First-principles data

Crystal  Case  Theory  Closest O(ads)–Mo(surf) contact [Å]  C–H bond distance in the adsorbate [Å]  C–O bond distance in the adsorbate [Å]
CH3O adsorbed on CH2CHCH2-precovered Mo(110) with 2.7 CH2CHCH2 per nm²  lateral cell area: 1.12 nm²  rev-vdW-DF2  2.13  1.10  1.43